ordered W0.5Mo0.5S2, In incorporated on the Mo sublattice in a sheet, 16.7% In-doped, at an in-plane biaxial strain of +1%; PBEsol; electron affinity: 5.4 eV